## Ag1 Al4 [No. 166], +2% uniaxial strain along [11-20], other dimensions held
EAM (force field) results
energy relative to the unstrained cell: 2.363 meV/atom
uniaxial stress, positive in tension: 2.088 GPa

## Ta2WAl3 [R-3m]
rMS-RPBEl results
density of states within about 0.2 eV of the Fermi level: 0.620 states/eV per atom